We ran DFT (r2SCAN) on orthorhombic Zr3Co3Ga (Cmcm) and found that its Ga 4p PDOS per atom integrated over occupied states is 2.5 and its centre of gravity of the occupied Ga 4p states with respect to the Fermi energy is -3.19 eV.
We ran DFT (r2SCAN) on orthorhombic Sc4Co3Ir (Pmmm) and found that its largest magnetic moment from the spin density integrated over an atomic sphere is 1.24 μ_B.